Calculated properties

r²SCAN+rVV10 predicts that the band of the rock of CH2 bonded to C and O (mixed with the bend of OH bonded to C and Hf; skeletal bend at OH bonded to C and Hf; the 3rd highest in wavenumber of 3 such; one mode per cell) at the reacting site after the step O-HfCl3* + glycol → O-HfCl2(OCH2CH2OH)* + HCl (earlier: HfCl4 binds at O-H and loses Cl as HCl) on α-cristobalite SiO2(101) with 4.9 single silanols per nm² (1.6 nm² cell) (remark: not checked against measurements; the product may have lower forms) has an integrated IR absorption intensity per cell, polarised along the surface normal of 1.2 km/mol.